VMoN$_2$ (P$\bar{3}$m1, No. 164), (10$\bar{1}$0) surface, 7.2 Å thick film by PBEsol → electronic density of states near the Fermi level (within about 0.2 eV) 0.609 states/eV per atom
ScTaC2 (R-3m) by PBE → electronic density of states near the Fermi level (within about 0.2 eV) 0.141 states/eV per atom
Ag (R-3m), (11-20) surface, 5.7 Å film by SCC-DFTB (tight binding) → electronic density of states near the Fermi level (within about 0.2 eV) 0.338 states/eV per atom
HfZrSi2, (001) film, about 12 Å thick (on the ordered crystal's own axes) by r2SCAN → electronic density of states near the Fermi level (within about 0.2 eV) 0.538 states/eV per atom
AlZr (P-6m2) by PBE → electronic density of states near the Fermi level (within about 0.2 eV) 1.145 states/eV per atom, average v$_F$ 3.500 10⁵ m/s
CoNiSi$_2$ (P2$_1$, No. 4), (1 0 0) surface, 13.2 Å thick film by PBE → electronic density of states near the Fermi level (within about 0.2 eV) 0.346 states/eV per atom
Nb$_2$CN (R$\bar{3}$m, No. 166) by PBE → electronic density of states near the Fermi level (within about 0.2 eV) 0.311 states/eV per atom, average v$_F$ 7.211 10⁵ m/s
Li$_3$Cd (Fm$\bar{3}$m, No. 225) by PBE+D3 → electronic density of states near the Fermi level (within about 0.2 eV) 0.431 states/eV per atom, average v$_F$ 8.094 10⁵ m/s
NiAs-type IrSn, (11$\bar{2}$0) surface, 6.1 Å thick film by PBEsol (remark: doubtful) → electronic density of states near the Fermi level (within about 0.2 eV) 0.801 states/eV per atom
Cu3Sn (P63/mmc), (0001) surface, 4.3 Å film by r2SCAN → electronic density of states near the Fermi level (within about 0.2 eV) 0.507 states/eV per atom
FeB-type HfSi, (0 0 1) surface, 10.4 Å thick film by PW91 → electronic density of states near the Fermi level (within about 0.2 eV) 0.626 states/eV per atom
Ti$_3$MoN$_2$ (Imm2, No. 44), (0 1 0) surface, 8.3 Å thick film by PBEsol → electronic density of states near the Fermi level (within about 0.2 eV) 0.851 states/eV per atom
Mn$_3$Ir (P6$_3$/mmc, No. 194), (0001) surface, 4.0 Å thick film by PBEsol (remark: doubtful) → electronic density of states near the Fermi level (within about 0.2 eV) 1.106 states/eV per atom
CsCl-type LiAg (Pm-3m), (110) surface, 8.9 Å film by PBEsol → electronic density of states near the Fermi level (within about 0.2 eV) 0.313 states/eV per atom
In (P63/mmc), (0001) surface, 5.5 Å film by PBE → electronic density of states near the Fermi level (within about 0.2 eV) 0.730 states/eV per atom
TaSSe (P63mc) by PBE+D3(BJ) → electronic density of states near the Fermi level (within about 0.2 eV) 0.755 states/eV per atom
HfZrTiN3 (Imm2), (010) surface, 8.9 Å film by PBE → electronic density of states near the Fermi level (within about 0.2 eV) 0.444 states/eV per atom
Mg$_3$Au (P6$_3$/mmc, No. 194), (0001) surface, 4.3 Å thick film by PBE (remark: doubtful) → electronic density of states near the Fermi level (within about 0.2 eV) 0.370 states/eV per atom
NiPdSi$_2$ (P2$_1$, No. 4), (1 0 0) surface, 9.0 Å thick film by PBEsol → electronic density of states near the Fermi level (within about 0.2 eV) 0.389 states/eV per atom
Al, (0 0 1) surface, 10.0 Å thick film by PBEsol → electronic density of states near the Fermi level (within about 0.2 eV) 0.474 states/eV per atom
maslovite (PtBiTe), (0 0 1) surface, 10.1 Å thick film by PBE → electronic density of states near the Fermi level (within about 0.2 eV) 0.428 states/eV per atom
Ti$_2$CoNiSi$_2$ (Pmn2$_1$, No. 31), (1 0 0) surface, 3.7 Å thick film by PBE → electronic density of states near the Fermi level (within about 0.2 eV) 0.889 states/eV per atom
PtPdGeSi (Pmc2$_1$, No. 26), (0 1 0) surface, 18.5 Å thick film by r2SCAN → electronic density of states near the Fermi level (within about 0.2 eV) 0.381 states/eV per atom
Ta2WSi6, (001) film, about 13 Å thick ({0001} on the underlying hexagonal axes), with Hf for the outermost Ta by RPBE → electronic density of states near the Fermi level (within about 0.2 eV) 0.432 states/eV per atom